Mg3Nb6O11 in P-3m1, rhodium on the magnesium site (4-fold site), site fraction 1/6 by r2SCAN meta-GGA => cell length a 6.068 Å, cell parameter along the c axis 7.510 Å, mean distance between the dopant and its 4 nearest neighbours 2.112 Å, change in average atomic volume 1.220 %